{"compound": "orthorhombic FeSeS", "space_group": "P2₁2₁2", "system": "2/2 SL", "method": "PBEsol", "mean bond length at the S site for 4-fold coordination [Å]": 2.279}